Q: What does r2SCAN give for the neutral V_Y defect in YInSe3 (R3c) (30 atoms per supercell)?
A: The net spin magnetic moment per cell is 1 μ_B and the largest local magnetic moment (spin contribution) is 0.298 μ_B.

Task: estimate the PBEsol result for vanadium incorporated on the Nb sublattice (next to 3 Se and 3 Te) in NbWSe2Te2 (P3m1) (V doping level: 25%) (remark: doubtful).
Answer: net spin magnetic moment per cell 0.896 μ_B

Task: estimate the r2SCAN result for the Te_Al defect in zinc-blende aluminum phosphide (F-43m) (Te doping level: 3.7%) (remark: doubtful).
Answer: net spin magnetic moment per cell 0.250 μ_B and largest local magnetic moment (spin contribution) 0.047 μ_B

Task: estimate the PBEsol+SOC result for a neutral B vacancy in SrB2MnO6 (R-3) (40-atom cell).
Answer: net spin magnetic moment per cell 8.996 μ_B, largest local magnetic moment (spin contribution) 2.729 μ_B and magnitude of the largest atomic orbital magnetic moment 0.025 μ_B

Task: estimate the r2SCAN result for a neutral Li interstitial in PbBPO5 (P3121) (24-atom cell).
Answer: net spin magnetic moment per cell 1 μ_B and largest local magnetic moment (spin contribution) 0.108 μ_B

Task: estimate the mBJ result for the P_S defect in Na2BeS2 (C2/c) (1/12 substitution).
Answer: net spin magnetic moment per cell 1 μ_B and largest local magnetic moment (spin contribution) 0.370 μ_B

Q: What does LDA give for the Ga_Zn defect in silver tetraiodozincate (Ag2ZnI4) (Pmn2_1) (1/4 substitution)?
A: The net spin magnetic moment per cell is 0.965 μ_B and the largest local magnetic moment (spin contribution) is 0.307 μ_B.

Task: estimate the r2SCAN result for V substituting for La in rhombohedral LaGaO3 (R-3c) (1 in 6).
Answer: net spin magnetic moment per cell 2 μ_B and largest local magnetic moment (spin contribution) 1.605 μ_B